Relaxed structures from a DFT study of Sn on C's site next to interstitial C in C (Fd-3m)

They can include metastable forms, forms that only their symmetry keeps from distorting, and reference structures, such as a clean host or a free molecule. Many lattices were held, and may come from another functional. Learned potentials proposed many of the starting structures, and made any amorphous part.

A supercell with the defect (96 C and 1 Sn atoms, charge -1, net moment 1 μB), relaxed in r2SCAN:
97
Lattice="-7.1196 3.5598 3.5598 -7.1196 -5.3397 1.7799 0 1.7799 8.8994" pbc="T T T"
C -3.998 -2.226 1.326
C -2.228 -0.42 1.367
C -4.882 -3.114 2.214
C -3.117 -1.344 2.224
C -1.347 0.446 2.246
C -4.896 0.454 2.216
C -7.558 -4.014 3.125
C -5.82 -2.2 3.081
C -7.58 -0.405 3.094
C -4.025 -0.417 3.088
C -2.225 1.345 3.104
C -5.772 1.354 3.116
C -5.038 -1.195 3.872
C -10.233 -3.144 4.013
C -6.682 -3.113 4.006
C -8.468 -1.326 3.973
C -6.69 0.488 4.003
C -3.118 0.501 3.98
C -4.893 2.242 4.001
C -8.454 2.293 4.057
C -11.105 -2.241 4.869
C -7.563 -2.213 4.873
C -9.33 -0.445 4.866
C -5.816 -0.394 4.874
C -2.182 -0.255 4.882
C -7.555 1.364 4.883
C -4.013 1.367 4.885
C -5.783 3.121 4.898
C -10.23 -1.374 5.732
C -8.413 0.447 5.741
C -8.448 -3.114 5.759
C -13.779 -1.325 5.795
C -6.668 -1.335 5.769
C -4.937 0.521 5.79
C -1.269 0.556 5.775
C -6.693 2.241 5.795
C -3.116 2.231 5.776
C -2.992 -0.769 5.937
C -9.328 -2.259 6.635
C -11.095 -0.501 6.617
C -9.299 1.291 6.621
C -7.53 -3.96 6.672
C -5.812 -2.241 6.718
C -7.544 -0.465 6.655
C -4.033 -0.229 6.734
C -5.819 1.361 6.68
C -2.208 1.393 6.694
C -7.597 3.095 6.691
C -10.041 0.221 7.36
C -8.405 -1.437 7.514
C -6.666 -3.103 7.601
C -12.016 -1.346 7.565
C -4.871 -1.316 7.553
C -6.685 0.434 7.568
C -3.134 0.569 7.645
C -8.479 2.207 7.581
C -4.927 2.227 7.579
C -6.72 3.967 7.567
C -9.27 -0.617 8.345
C -11.139 -2.249 8.449
C -7.536 -2.257 8.466
C -12.953 -0.498 8.477
C -5.77 -0.451 8.456
C -7.608 1.29 8.482
C -4.017 1.388 8.504
C -0.428 1.365 8.475
C -5.834 3.075 8.47
Sn -10.965 1.323 8.604
C -10.257 -1.407 9.329
C -6.635 -1.373 9.348
C -8.428 0.214 9.276
C -8.446 -3.096 9.367
C -4.901 0.451 9.352
C -6.713 2.205 9.365
C -3.13 2.242 9.381
C -12.208 0.233 9.538
C -9.488 0.738 10.066
C -9.348 -2.241 10.25
C -5.747 -2.237 10.228
C -7.534 -0.522 10.208
C -5.802 1.329 10.234
C -11.224 -0.606 10.302
C -9.284 2.022 10.303
C -4.018 3.096 10.257
C -7.495 3.218 10.257
C -8.449 -1.371 11.135
C -10.289 0.238 11.141
C -6.721 0.44 11.082
C -6.629 4.062 11.141
C -12.062 -1.427 11.167
C -8.363 2.454 11.225
C -9.353 -0.506 12.035
C -12.875 -0.435 12.029
C -11.078 1.326 11.974
C -9.322 3.231 12.088
C -11.976 0.448 12.891
C -10.207 2.238 12.885

A supercell with the defect (96 C and 1 Sn atoms, charge -1, net moment 1 μB), relaxed in HSE06:
97
Lattice="-7.1196 3.5598 3.5598 -7.1196 -5.3397 1.7799 0 1.7799 8.8994" pbc="T T T"
C -3.999 -2.226 1.326
C -2.228 -0.419 1.367
C -4.883 -3.114 2.215
C -3.117 -1.344 2.225
C -1.347 0.447 2.246
C -4.897 0.454 2.215
C -7.558 -4.015 3.125
C -5.821 -2.2 3.08
C -7.579 -0.406 3.095
C -4.024 -0.416 3.087
C -2.225 1.345 3.104
C -5.772 1.354 3.115
C -5.038 -1.194 3.872
C -10.233 -3.144 4.013
C -6.681 -3.113 4.005
C -8.467 -1.326 3.974
C -6.69 0.487 4.003
C -3.118 0.5 3.979
C -4.893 2.242 4.001
C -8.454 2.293 4.057
C -11.105 -2.241 4.869
C -7.563 -2.213 4.874
C -9.331 -0.445 4.867
C -5.817 -0.393 4.875
C -2.179 -0.257 4.879
C -7.556 1.364 4.883
C -4.012 1.366 4.885
C -5.784 3.12 4.898
C -10.23 -1.374 5.733
C -8.413 0.447 5.741
C -8.447 -3.114 5.759
C -13.778 -1.325 5.794
C -6.668 -1.335 5.769
C -4.937 0.521 5.789
C -1.269 0.555 5.776
C -6.693 2.241 5.795
C -3.116 2.231 5.775
C -2.993 -0.77 5.936
C -9.328 -2.258 6.635
C -11.097 -0.502 6.616
C -9.299 1.293 6.621
C -7.529 -3.959 6.671
C -5.812 -2.239 6.719
C -7.545 -0.464 6.655
C -4.036 -0.23 6.736
C -5.82 1.361 6.68
C -2.209 1.391 6.693
C -7.597 3.096 6.691
C -10.04 0.221 7.36
C -8.404 -1.437 7.513
C -6.666 -3.104 7.601
C -12.016 -1.345 7.565
C -4.871 -1.315 7.553
C -6.685 0.435 7.568
C -3.133 0.567 7.645
C -8.48 2.208 7.582
C -4.927 2.227 7.579
C -6.719 3.968 7.567
C -9.271 -0.617 8.347
C -11.139 -2.249 8.449
C -7.537 -2.257 8.466
C -12.954 -0.498 8.476
C -5.771 -0.451 8.456
C -7.608 1.29 8.482
C -4.018 1.389 8.504
C -0.429 1.365 8.475
C -5.834 3.075 8.469
Sn -10.965 1.322 8.604
C -10.256 -1.405 9.33
C -6.635 -1.373 9.347
C -8.425 0.213 9.274
C -8.446 -3.097 9.366
C -4.901 0.451 9.352
C -6.713 2.205 9.365
C -3.129 2.242 9.381
C -12.208 0.233 9.539
C -9.488 0.735 10.065
C -9.348 -2.241 10.25
C -5.747 -2.237 10.228
C -7.534 -0.523 10.209
C -5.802 1.329 10.234
C -11.223 -0.606 10.302
C -9.284 2.021 10.304
C -4.018 3.097 10.257
C -7.496 3.217 10.256
C -8.449 -1.37 11.134
C -10.291 0.238 11.143
C -6.721 0.44 11.083
C -6.629 4.062 11.141
C -12.063 -1.427 11.167
C -8.361 2.454 11.226
C -9.352 -0.506 12.036
C -12.875 -0.435 12.028
C -11.078 1.326 11.974
C -9.323 3.231 12.087
C -11.976 0.448 12.891
C -10.207 2.238 12.886

A supercell with the defect (96 C and 1 Sn atoms, charge -1, net moment 1 μB), relaxed in PBEsol:
97
Lattice="-7.1196 3.5598 3.5598 -7.1196 -5.3397 1.7799 0 1.7799 8.8994" pbc="T T T"
C -3.998 -2.227 1.326
C -2.228 -0.419 1.367
C -4.882 -3.114 2.215
C -3.117 -1.344 2.225
C -1.347 0.447 2.246
C -4.897 0.454 2.215
C -7.557 -4.015 3.125
C -5.819 -2.202 3.08
C -7.578 -0.406 3.095
C -4.024 -0.417 3.087
C -2.225 1.345 3.104
C -5.772 1.354 3.115
C -5.041 -1.192 3.87
C -10.234 -3.144 4.012
C -6.681 -3.114 4.005
C -8.467 -1.326 3.972
C -6.69 0.488 4.003
C -3.119 0.498 3.979
C -4.893 2.242 4.001
C -8.453 2.295 4.058
C -11.105 -2.241 4.868
C -7.563 -2.213 4.873
C -9.33 -0.445 4.866
C -5.817 -0.393 4.876
C -2.181 -0.261 4.879
C -7.555 1.365 4.882
C -4.013 1.365 4.885
C -5.784 3.12 4.898
C -10.229 -1.374 5.732
C -8.412 0.446 5.741
C -8.447 -3.114 5.758
C -13.778 -1.324 5.794
C -6.668 -1.335 5.769
C -4.94 0.522 5.789
C -1.27 0.554 5.776
C -6.695 2.242 5.795
C -3.116 2.23 5.775
C -2.996 -0.767 5.946
C -9.328 -2.259 6.634
C -11.097 -0.502 6.616
C -9.298 1.292 6.621
C -7.529 -3.959 6.67
C -5.812 -2.237 6.718
C -7.545 -0.464 6.655
C -4.042 -0.226 6.741
C -5.822 1.362 6.681
C -2.21 1.39 6.693
C -7.599 3.095 6.691
C -10.038 0.219 7.358
C -8.403 -1.438 7.512
C -6.666 -3.104 7.601
C -12.016 -1.345 7.564
C -4.873 -1.314 7.553
C -6.685 0.435 7.568
C -3.134 0.569 7.647
C -8.481 2.205 7.583
C -4.928 2.227 7.579
C -6.721 3.967 7.567
C -9.271 -0.617 8.348
C -11.14 -2.249 8.449
C -7.536 -2.258 8.467
C -12.954 -0.498 8.474
C -5.771 -0.451 8.457
C -7.608 1.29 8.482
C -4.019 1.39 8.506
C -0.428 1.365 8.475
C -5.835 3.075 8.469
Sn -10.967 1.324 8.601
C -10.256 -1.404 9.329
C -6.633 -1.374 9.348
C -8.418 0.212 9.273
C -8.446 -3.096 9.367
C -4.902 0.451 9.352
C -6.715 2.204 9.365
C -3.13 2.243 9.382
C -12.211 0.231 9.539
C -9.479 0.734 10.063
C -5.745 -2.238 10.228
C -7.53 -0.525 10.21
C -5.803 1.329 10.235
C -9.348 -2.24 10.25
C -11.224 -0.607 10.298
C -9.285 2.023 10.312
C -4.018 3.097 10.257
C -7.494 3.217 10.254
C -8.449 -1.37 11.134
C -10.295 0.241 11.138
C -6.721 0.439 11.083
C -6.629 4.063 11.141
C -12.065 -1.427 11.167
C -8.355 2.453 11.229
C -9.352 -0.504 12.033
C -12.874 -0.435 12.027
C -11.077 1.328 11.971
C -9.323 3.231 12.088
C -11.975 0.449 12.889
C -10.207 2.238 12.884

A supercell with the defect (96 C and 1 Sn atoms, charge -1, net moment 1 μB), relaxed in RPBE:
97
Lattice="-7.1196 3.5598 3.5598 -7.1196 -5.3397 1.7799 0 1.7799 8.8994" pbc="T T T"
C -3.998 -2.227 1.326
C -2.228 -0.419 1.367
C -4.882 -3.114 2.215
C -3.117 -1.344 2.225
C -1.347 0.447 2.246
C -4.898 0.454 2.215
C -7.557 -4.015 3.125
C -5.82 -2.202 3.081
C -7.578 -0.407 3.095
C -4.024 -0.417 3.087
C -2.224 1.345 3.104
C -5.772 1.354 3.115
C -5.041 -1.192 3.87
C -10.234 -3.144 4.013
C -6.681 -3.114 4.005
C -8.467 -1.326 3.973
C -6.69 0.488 4.003
C -3.119 0.499 3.978
C -4.893 2.242 4.001
C -8.453 2.294 4.058
C -11.106 -2.241 4.868
C -7.562 -2.213 4.873
C -9.33 -0.445 4.866
C -5.817 -0.393 4.876
C -2.179 -0.259 4.878
C -7.555 1.364 4.883
C -4.013 1.366 4.885
C -5.784 3.12 4.898
C -10.23 -1.374 5.732
C -8.412 0.446 5.741
C -8.447 -3.114 5.759
C -13.778 -1.324 5.794
C -6.667 -1.335 5.769
C -4.939 0.521 5.789
C -1.269 0.554 5.776
C -6.694 2.242 5.795
C -3.116 2.23 5.775
C -2.993 -0.765 5.942
C -9.328 -2.259 6.634
C -11.098 -0.502 6.616
C -9.299 1.293 6.621
C -7.529 -3.959 6.671
C -5.812 -2.238 6.718
C -7.545 -0.464 6.655
C -4.04 -0.228 6.739
C -5.821 1.362 6.681
C -2.209 1.391 6.694
C -7.599 3.095 6.691
C -10.039 0.218 7.357
C -8.403 -1.438 7.512
C -6.666 -3.104 7.601
C -12.016 -1.345 7.564
C -4.872 -1.315 7.553
C -6.685 0.435 7.568
C -3.134 0.568 7.647
C -8.481 2.206 7.582
C -4.927 2.227 7.579
C -6.721 3.967 7.566
C -9.271 -0.617 8.347
C -11.14 -2.249 8.449
C -7.536 -2.258 8.467
C -12.954 -0.498 8.474
C -5.771 -0.451 8.457
C -7.608 1.29 8.482
C -4.019 1.39 8.506
C -0.429 1.365 8.475
C -5.835 3.075 8.469
Sn -10.967 1.324 8.602
C -10.256 -1.404 9.33
C -6.634 -1.373 9.348
C -8.421 0.213 9.273
C -8.446 -3.096 9.367
C -4.902 0.451 9.352
C -6.715 2.205 9.365
C -3.13 2.243 9.382
C -12.212 0.23 9.54
C -9.485 0.734 10.063
C -5.746 -2.237 10.228
C -7.532 -0.523 10.21
C -5.803 1.329 10.234
C -9.348 -2.24 10.25
C -11.223 -0.606 10.3
C -9.284 2.023 10.308
C -4.018 3.097 10.257
C -7.494 3.217 10.255
C -8.448 -1.37 11.134
C -10.293 0.241 11.142
C -6.721 0.439 11.083
C -6.629 4.063 11.141
C -12.064 -1.427 11.167
C -8.357 2.452 11.23
C -9.351 -0.505 12.035
C -12.874 -0.435 12.028
C -11.077 1.328 11.972
C -9.323 3.231 12.089
C -11.975 0.449 12.89
C -10.207 2.238 12.885
